{"compound": "4H-SiC", "system": "initialized in form 1 of P63mc", "method": "GFN1-xTB (tight binding)", "ΔE (vs. R3m phase) [meV/atom]": 9.05}